Calculated properties

| Crystal | Symmetry | System | Method | Remark | Result | measured |
|---|---|---|---|---|---|---|
| cubic K<sub>3</sub>AlF<sub>6</sub> | - | - | AFQMC on cohesion (against r²SCAN) | - | auxiliary-field quantum Monte Carlo correction to the cohesive energy 0.02 eV/atom | - |
| Zn<sub>3</sub>BeS<sub>4</sub> | R3m, #160 | - | G0W0 with the Wannier-Mott model (from r²SCAN) | with the binding by the Wannier-Mott model | calculated G0W0+BSE optical gap 4.03 eV; G0W0-BSE energy of the first direct exciton 4.03 eV | - |
| face-centered cubic Ni | - | - | DFT-r2SCAN | - | E<sub>form</sub> 0.00 eV/atom | - |
| Zn5TeSe4 | I-4 | - | r²SCAN+rVV10 | - | atomic volume 23.5 Å3/atom | - |
| BaFe<sub>2</sub>H<sub>6</sub> | P-31m, #162 | ISPIN = 1 | DFT-r2SCAN | - | atomic volume 10.0 Å3/atom | - |
| CeZrF7 | P21 | - | r²SCAN+rVV10 | - | bulk elastic modulus 27 GPa | - |
| ordered In<sub>0.25</sub>Al<sub>0.75</sub>As | P-43m, #215 | - | DFT-r2SCAN | - | net spin moment 0.00 μ_B/atom | - |
| Ti<sub>2</sub>AsTe<sub>2</sub> | R-3m, #166 | - | r²SCAN with the coupling to phonons | - | electronic specific heat coefficient γ calculated with r2SCAN 6.63 mJ/(mol K²) | - |
| Fe<sub>4</sub>Ni | I4/m, #87 | (100) slab | DFT-r2SCAN | - | WF 4.10 eV | - |
| thorianite (ThO<sub>2</sub>) | - | - | DFT-r2SCAN | - | bulk elastic modulus 200 GPa | bulk modulus 193 GPa (298 K) |
| Mn<sub>5</sub>O<sub>8</sub> | C2/m, #12 | (001) slab | DFT-r2SCAN | may be polar | E<sub>surf</sub> 1.12 J m⁻² | - |
| delta-NiIn | Pm-3m | - | DFT-r2SCAN | - | density 9.51 g/cc; E<sub>hull</sub> (compound itself excluded from the hull) 105 meV/atom; D(E<sub>F</sub>) 0.43 per eV per atom | - |
| Na2CuAs | Cmcm | - | r²SCAN+rVV10 | - | atomic volume 20.4 Å3/atom | - |
| LaZnSn | P63/mmc | (10-14) surface | DFT-r2SCAN | - | WF 3.69 eV | - |
| Ca2FeRhO6 | P21/c | - | r²SCAN+U | - | E<sub>form</sub> -2.12 eV/atom | - |
| Ti<sub>3</sub>N<sub>2</sub> | R-3c, #167 | - | PBEsol+DMFT at 600 K | - | DMFT magnetic-ion character of the band-edge states (lesser of the two edge values, 0 if there is no gap or a broad band defines it) 0.00 % | - |